Simulation summary

scalar-relativistic ωB97M-V run on an isolated pair of neutral Pd and Cs atoms, lowest electronic state found, head-on collision, by centre-of-mass energy (remark: not checked against measurements) finished: distance of closest approach (at 1 eV) = 2.027 Å, distance of closest approach (at 3 eV) = 1.907 Å, distance of closest approach (at 10 eV) = 1.711 Å, distance of closest approach (at 30 eV) = 1.488 Å, distance of closest approach (at 100 eV) = 1.223 Å, distance of closest approach (at 300 eV) = 0.986 Å
r²SCAN+rVV10 run on otherwise clean Si(111)-2×2 with adatoms, reaction CH3* + H* → CH4(g) (recombinative desorption) at an adatom and the nearest rest atom (Si-CH3 and Ge-H), 1.54 nm² supercell finished: C-H distance at the transition state (a bond that the reaction forms) = 2.09 Å, Si-C distance at the transition state (a bond that the reaction breaks) = 3.97 Å, Ge-H distance at the transition state (a bond that the reaction breaks) = 1.56 Å, lower bound on the transition state's imaginary frequency = 111 cm-1
HSE06 on r²SCAN geometries run on amorphous InGaZnO4 (cooled at 3 K/ps), O atom (of a hydroxyl; neighbours Zn at 1.99 Å (which has 4 O), Zn at 2.07 Å (4 O), Zn at 2.08 Å (5 O); H at 0.988 Å; 0.99 Å from the defect) at interstitial H (charge -1; as a hydroxyl; nearest metals Zn at 2.3 Å, Zn at 2.6 Å, Zn at 2.6 Å, In at 2.7 Å and Zn at 2.9 Å) (remark: such values missed their lab check; a learned potential made the glass; metals trap two of the electrons, and in HSE06 such forms are almost never as stable as charge +1; includes a lasting rearrangement of the glass) finished: quadrupole coupling C_Q of ¹⁷O = -4.91 MHz, field-gradient asymmetry η = 0.84
PBE0-D3(BJ)/SMD//B3LYP-D4 run on Si–O bond-breaking reaction of the SiO2 model cluster Si(OSiH3)F2-OSiH3 with AcOH in water, 3 additional explicit water molecules, 1 M etchant, associative mechanism (remark: this method missed its lab check) finished: Gibbs energy barrier at 25 °C (largest rise from the reactants or any minimum reached first) = 84.3 kJ/mol, log10 of the Eyring rate per bond in s⁻¹ (25 °C, 1 mol/L of etchant) = -2.0
one-shot HSE06 on r²SCAN+rVV10 orbitals and geometries run on vacuum-separated HfO2 (011) slab containing 8 cation planes and constructed from the non-centrosymmetric orthorhombic structure (space group Pca2_1), biaxially strained by +1.5%, bare surfaces, polar axis [001] (remark: not checked against measurements) finished: energy of the equally strained crystal that it was cut from relative to the bulk monoclinic (P21/c) phase without strain = 87.1 meV per cation
LAK on r²SCAN geometries run on amorphous In-Ga-Zn oxide (In:Ga:Zn = 2:2:1), Ga atom (bonded to 4 O; 3.49 Å from the defect) at interstitial H (charge -1; as a hydroxyl; nearest metals Zn at 2.3 Å, Ga at 2.4 Å, Ga at 2.4 Å, In at 2.8 Å and In at 2.9 Å) (remark: such values missed their lab check; a learned potential made the glass; it may ionize in a larger cell; metals trap two of the electrons, and in HSE06 such forms are almost never as stable as charge +1) finished: quadrupole coupling C_Q of ⁷¹Ga = 29.1 MHz
PBE0-D3(BJ)/SMD//B3LYP-D4 run on aqueous scission of the gallium–oxygen bond in GaF2(H2O)-OGa(OH)2(H2O) (a molecular model for Ga2O3) by HF in the presence of H3O⁺, microsolvated by 3 additional H2O, c(preassociated etchant) = 1 mol/L, entering ligand first adds to the metal center (remark: this method missed its lab check; the change with temperature is unreliable; the metal has fewer neighbors than in many solids, so may react far more easily than its film; the metal may hold too few waters; ωB97M-V's barriers on metals are below measured ones; forms with a further bridge, which can be much lower, were left out) finished: log10 of the Eyring rate per bond in s⁻¹ (80 °C, 1 mol/L of preassociated etchant) = 7.7
rev-vdW-DF2//r²SCAN+rVV10 run on Si(001)-2x1:H containing one C atom in the subsurface position right below the reaction site, reaction PH3(g) + H* → PH2* + H2(g) (exchange with a surface group; the two bonds swap partners) at a surface Si atom, 2.36 nm² supercell (remark: not checked against measurements) finished: adsorption energy before reaction (negative if bound) = -0.20 eV, reaction energy (from the separated reactants to the separated products) = -0.26 eV, reaction energy (from the separated reactants to the adsorbed products, before desorption) = -0.31 eV, desorption energy of the gaseous product = 0.05 eV
DFT-PBEsol run on (10-14) symmetric tilt boundary about the [1-210] axis in hexagonal close-packed Os (remark: the same calculation in r2SCAN missed its lab check) finished: grain boundary energy = 2.314 J/m²
RPBE//rev-vdW-DF2 run on elementary step NH3* + O* → NH2* + OH* on W(110) (remark: a lower minimum lies just before the saddle) finished: activation barrier from the separately adsorbed reactants = 1.09 eV
LAK on r²SCAN geometries run on amorphous In-Ga oxide (In:Ga = 1:1), O atom (neighbours Ga at 1.80 Å (which has 4 O), Ga at 2.08 Å (5 O), In at 2.14 Å (4 O); 3.62 Å from the defect) at an O vacancy holding one H (charge 0; as H on metal; the missing O was bonded to 2 In and 1 Ga; nearest metals Ga at 1.8 Å, In at 2.3 Å, In at 2.6 Å, In at 3.7 Å and In at 3.7 Å) (remark: a learned potential made the glass; it may ionize in a larger cell; this form is never the stable one in HSE06) finished: net s spin on the atom (in its PAW sphere) = 0.011 electrons, net p spin on the atom (in its PAW sphere) = 0.075 electrons
DFT-r2SCAN run on La3Ge3Cl2 in C2/m, r2SCAN-optimized geometry with lattice parameters b < c < a (remark: without dispersion, so weakly bound layers or chains may lie too far apart) finished: product ρλ of resistivity and mean free path (constant mean free path, from the conductivity's mean over directions) = 52.3 ×10⁻¹⁶ Ω m²
HSE06-D3(BJ)//r²SCAN+rVV10 run on methylated amorphous SiO2 with 2.8 × 10¹⁴ Si-CH3/cm² and 1.4 × 10¹⁴ OH/cm² (SiOCH model), reaction OH* + BuCCH → C6H9* + H2O (BuCCH = 1-hexyne), surface cell area 1.45 nm² (remark: r2SCAN+rVV10 missed its lab check on barriers; one patch of a glass that a learned potential made; the slab may have a lower form) finished: activation barrier (from the adsorbed state) = 2.51 eV, transition-state energy (relative to the separated reactants) = 1.65 eV
r²SCAN+rVV10 run on rock salt AlN with Zn on 12.5% of the cation sites and Ti on 12.5% of the cation sites, stress-free, one quasi-random Al36Zn6Ti6N48 cell finished: effective coordination number of N = 5.9, mean bond length of N = 2.044 Å
transition-state theory on HSE06-D3(BJ)//r²SCAN+rVV10 run on Cu2O(100) with 5.6 bridging OH per nm² (a model of copper's native oxide), reaction O-H* + Hf(OtBu)4 → O-Hf(OtBu)3* + tBuOH (Hf(OtBu)4 = tetrakis(tert-butoxo)hafnium), 1.43 nm² cell, gas at 10 Pa (remark: r2SCAN+rVV10 missed its lab check on sticking probabilities; crowded by its periodic images; includes a rearrangement of the surface) finished: Arrhenius activation energy of the reaction from the adsorbed state (250 °C) = 0.25 eV, log10 of the rate constant of the reaction from the adsorbed state in s⁻¹ (250 °C) = 10.9
DFT-HSE06 run on Si dangling bond back-bonded to three N atoms near the interface of Si3N4 on the polar faces of Al0.25Ga0.75N, 1.0 Å deep in a-Si3N4 on N-face Al0.25Ga0.75N (000-1), interface 2 (remark: one site in one model; this method missed its lab check) finished: effective correlation energy U (charge 0) = 0.21 eV
PBE0-D3(BJ)//ωB97X-D3(BJ) run on splitting of a free GaFI molecule into neutral GaF and I fragments (remark: not checked against measurements) finished: bond dissociation energy at 0 K = 0.89 eV
rev-vdW-DF2 run on CH3Cl adsorbed on Mo(110) finished: shortest bond from adsorbate Cl to surface Mo = 2.58 Å, longest C-H bond length within the adsorbate = 1.10 Å, C-Cl bond length within the adsorbate = 1.88 Å
rev-vdW-DF2//r²SCAN+rVV10 run on initially clean RuAl(110) after adsorption of 23.9 O atoms per nm², reaction 1/2 O2(g) → O(surface), 1.00 nm² supercell (remark: r2SCAN+rVV10 missed its lab check; a rebuilt layer, which a real surface needn't reach; r2SCAN+rVV10's magnetism here may be an artefact) finished: mean reaction energy (from zero up to this coverage) = -3.79 eV, mean reaction energy (from 16.0 per nm² up to this coverage) = -3.61 eV
PW6B95-D3(BJ)//ωB97X-D3(BJ) run on the gas-phase ligand exchange ZnCl2 + SiH2Cl2 → ZnHCl + SiHCl3 (remark: not checked against measurements) finished: reaction enthalpy at 298 K = 17.7 kJ/mol
HSE06 + transition-state theory with a kT/h prefactor run on oxygen vacancy near the a-Al2O3/a-InGaZnO4 interface, 2.5 Å into the amorphous InGaZnO4 from interface 2, total charge +2, reaction: H in the O vacancy + H on a nearby anion → the vacancy + H2 (remark: one path at one site in one model; an end point may not be fully relaxed; not checked against measurements) finished: log10 of the zero-point-corrected reverse rate per second (at 125 °C) = 3.7, log10 of the zero-point-corrected reverse rate per second (at 400 °C) = 7.7
DFT-PBEsol run on a (110) superlattice of rutile TiO2 and SnO2, 3 and 1 cation planes in turn, stress-free, space group P1, the ideal rutile cell's axes a ≤ b (remark: not checked against measurements; the rutile cell can't hold a distortion that may lower it; undoped rutile TiO2 comes out much too soft) finished: mean polar displacement of Ti along a = 0.033 Å, mean polar displacement of Ti along b = 0.033 Å, mean polar displacement of Ti along c = 0.017 Å
LAK ΔSCF on r²SCAN geometries run on amorphous In-Ga-Zn oxide (In:Ga:Zn = 3:1:1), O atom (neighbours Ga at 1.81 Å (which has 4 O), In at 2.08 Å (6 O), In at 2.17 Å (5 O)), defect-free, quenched sample 4 (remark: not checked against measurements; a learned potential made the glass) finished: core-level O 1s binding-energy shift (relative to its element's mean in the defect-free film) = -0.11 eV
r²SCAN+rVV10 run on initially bare α-MoO3(010) slab carrying 0.8 adsorbed HF per nm², 1.29 nm² supercell (remark: the slab may be too thin) finished: number of broken back bonds in the cell = 0.0
DFT-PBEsol run on wurtzite Al0.75Sc0.25N with 8.33% La on the cation sublattice, (0001) thin film, +3% epitaxial strain, one Al32Sc12La4N48 SQS supercell, lowest unconstrained path found for ferroelectric switching of 48 f.u. (remark: not checked against measurements) finished: switching barrier = 42.9 meV per formula unit
DFT-r2SCAN run on wurtzite Al0.75Sc0.25N with 16.7% Y on the cation sublattice, (0001) film, equibiaxial strain -1%, one SQS realization (Al28Sc12Y8N48), single polarization domain (remark: the same calculation in r2SCAN+rVV10 missed its lab check) finished: piezoelectric constant d33,f of a clamped film (along its normal) = 10.37 pm/V
rev-vdW-DF2 run on the reaction CCHCHCHC* → CHCHC* + CHC* on Rh(211) (remark: not checked against measurements) finished: reaction energy (each species adsorbed separately) = -0.08 eV
DD-PBE0 on r²SCAN+rVV10 geometries run on rutile-structured TiO2 with Ti-site Si substitution (1 in 8 f.u.), (110) film, 0% epitaxial strain, C2/m structure (remark: not checked against measurements; for one orientation of the dopants) finished: theoretical band gap = 3.14 eV
DFT-PBEsol run on HfO2 (polar orthorhombic Pca2₁) doped with Mg on 3.12% of the cation sublattice and charge-balanced by vacancies on 1.56% of O sites, +3% biaxial strain relative to the polar phase's (111) plane, lowest-energy orientation for this phase, one Hf31MgO63 SQS cell (remark: not checked against measurements) finished: energy relative to the polar Pca21 film = 0.0 meV per formula unit
PBEsol on r²SCAN+rVV10 geometries run on lanthanum substituted for hafnium and complexed with one oxygen vacancy at the head-to-tail 90° (011) domain boundary in orthorhombic Hf0.5Zr0.5O2 (space group Pca21), a twin that exchanges b and c, by the operation (a,c,b), cations ordered in planes that alternate along a, charge +1, defect at (0, 0, 0) and (0.25, -0.25, -0.25) of the non-polar parent's cell, 3-fold O site, one defect per 75 Å² of wall (remark: not checked against measurements; the periodic cell distorts the wall's potential step; the wall slides freely from some places; uncorrected for its images' field, which can attract the wall) finished: binding energy to the wall (positive if they attract) = 0.584 eV
ωB97M-V//ωB97X-D3(BJ) run on gas-phase dissociative electron attachment e⁻ + InMe2(iBu) → InMe(iBu) + CH3⁻ (remark: not checked against measurements) finished: thermochemical threshold energy at 0 K = 2.70 eV
r²SCAN+rVV10 run on ClF3/fluorinated rutile-TiO2(110) (F_t 5.2 nm⁻², F_br 5.2 nm⁻²), coverage 0.87 × 10¹⁴ cm⁻², molecular state (remark: the surface is metastable, as it has a lower form) finished: deformation energy of the surface = 0.02 eV, deformation energy of the adsorbate = 0.01 eV, interaction energy of the deformed adsorbate and surface = -0.35 eV, nonlocal dispersion term of the adsorption energy = -0.15 eV, zero-point energy change on adsorption = 0.02 eV, highest harmonic wavenumber of the adsorbate = 745 cm-1